Simulation summary

Mg4Zn3O7 [Imm2] was studied in MACE-MPA-0+D3(BJ) (machine-learned potential), where its polycrystalline shear modulus in the Voigt-Reuss-Hill approximation equals 93.95 GPa, its E_Hill equals 238.1 GPa and its polycrystalline Poisson's ratio ν (Hill average) equals 0.267. Within AM05, the Sr-Ag-Au-Bi compound Sr4AgAu3Bi4 [P-43m, cubic] is found to have a polycrystalline shear modulus in the Voigt-Reuss-Hill approximation of 22.69 GPa, an E_Hill of 59.15 GPa, a maximum phonon frequency at Γ (simulation cell) of 141.3 cm⁻¹, a formation energy referenced to the F-43m phases of SrAuBi and SrAgBi of 1.609 meV per atom, a polycrystalline Poisson's ratio ν (Hill average) of 0.303 and a polycrystalline longitudinal sound velocity of 3.034 km s⁻¹. Within rigid-ion Morse (force field), MgZnSiO4 [Imma, orthorhombic] is found to have a polycrystalline shear modulus in the Voigt-Reuss-Hill approximation of 73.50 GPa, an E_Hill of 193.6 GPa, a maximum phonon frequency at Γ (simulation cell) of 899.9 cm⁻¹, a polycrystalline Poisson's ratio ν (Hill average) of 0.317, a polycrystalline longitudinal sound velocity of 7.938 km s⁻¹ and a shear sound speed (polycrystalline) of 4.108 km s⁻¹. Within PET-OMAD-S (machine-learned potential), the Y-Ag-Ga compound Y3Ag2Ga [C2/m, monoclinic] is found to have a polycrystalline shear modulus in the Voigt-Reuss-Hill approximation of 27.85 GPa, an E_Hill of 73.60 GPa, a polycrystalline Poisson's ratio ν (Hill average) of 0.321, a polycrystalline longitudinal sound velocity of 3.964 km s⁻¹, a shear sound speed (polycrystalline) of 2.034 km s⁻¹ and a ΘD (elastic) of 239.6 K. Within PET-OMAD-S+D3(BJ) (machine-learned potential), Sc2BiSbTe6 [Cm, monoclinic] is found to have a polycrystalline shear modulus in the Voigt-Reuss-Hill approximation of 25.21 GPa, an E_Hill of 63.47 GPa and a polycrystalline Poisson's ratio ν (Hill average) of 0.259. Within PET-OMAD-S (machine-learned potential), TaW2Mo4 [Cm] is found to have a polycrystalline shear modulus in the Voigt-Reuss-Hill approximation of 97.22 GPa, an E_Hill of 259.2 GPa, a polycrystalline Poisson's ratio ν (Hill average) of 0.333, a polycrystalline longitudinal sound velocity of 5.257 km s⁻¹, a shear sound speed (polycrystalline) of 2.628 km s⁻¹ and a ΘD (elastic) of 350.4 K. Within MACE-MPA-0 (machine-learned potential), CsKNa2Te2 [P21/m] is found to have a polycrystalline shear modulus in the Voigt-Reuss-Hill approximation of 7.43 GPa, an E_Hill of 19.35 GPa, a polycrystalline Poisson's ratio ν (Hill average) of 0.302, a polycrystalline longitudinal sound velocity of 2.765 km s⁻¹, a shear sound speed (polycrystalline) of 1.472 km s⁻¹ and a ΘD (elastic) of 145.4 K. Hg3Zn3SeS3Te2 [Cm] was studied in PET-OMat-S (machine-learned potential), where its polycrystalline shear modulus in the Voigt-Reuss-Hill approximation equals 18.42 GPa, its E_Hill equals 48.85 GPa, its maximum phonon frequency at Γ (simulation cell) equals 279.4 cm⁻¹, its formation energy referenced to the Cm phases of Hg3Zn3Se4Te2 and Hg3Zn3S4Te2 equals 0.017 meV per atom, its polycrystalline Poisson's ratio ν (Hill average) equals 0.326 and its polycrystalline longitudinal sound velocity equals 3.378 km s⁻¹.